Crystal  Space group  Theory  Cell volume per atom [Å³/atom]
hexagonal Ga3MoZr  P6_222  r2SCAN meta-GGA  16.7
tetragonal MoN6Zr3  P4_2/nnm  r2SCAN meta-GGA  13.7
tetragonal GeMgMn3Se2  P4/nmm  r2SCAN meta-GGA  22.3
monoclinic GaN5Si3  C2/m  r2SCAN meta-GGA  11.2